| Compound | Space group | System | Method | Remark | Result |
|---|---|---|---|---|---|
| CaSrGe | Pnma, no. 62 | - | r2SCAN | - | high-frequency dielectric constant 12.4; lattice contribution to the static dielectric constant 12.0; optical index n 3.52; linear birefringence 0.058; reflectivity below the band gap 0.311; electronic polarizability αe 17.3 Å³ per formula unit |
| CdCu2GeTe2S2 | Fmm2, no. 42 | - | r2SCAN with spin–orbit coupling | The undoped crystal's own electrons and holes change the coefficient by 10 μV/K or more up to 10¹⁸ per cm³ at 300 K, up to 10¹⁹ at 600 K and up to 10²⁰ at 900 K, and the second set's often at heavier doping and lower temperature too. Those values, of which some even have their sign reversed, hang on the gap, and on giving electrons and holes the same relaxation time. r2SCAN usually makes a gap too narrow. HSE06 gives these bands a gap of 0.72 eV | intrinsic electrical conductivity in the a direction divided by the relaxation time at 300 K 0.033 ×10¹⁸ per Ω m s; intrinsic electrical conductivity in the a direction divided by the relaxation time at 600 K 0.80 ×10¹⁸ per Ω m s; intrinsic electrical conductivity in the a direction divided by the relaxation time at 900 K 3.2 ×10¹⁸ per Ω m s; σbb/τ at zero doping and T = 300 K 0.019 ×10¹⁸ per Ω m s; σbb/τ at zero doping and T = 600 K 0.46 ×10¹⁸ per Ω m s; σbb/τ at zero doping and T = 900 K 1.7 ×10¹⁸ per Ω m s |
| MnZnSrF6 | P312, no. 149 | for T = 300 K | r2SCAN+U | - | size of cubic forces relative to harmonic forces in per cent for classical thermal motion 25; % of heat-carrying phonon scattering from 4ph processes 13; percentage of lattice thermal conductivity from wave-like tunnelling 14 |
| K2PtAs2 | Cmcm | - | r2SCAN+rVV10 | - | E_form -0.60 eV per atom |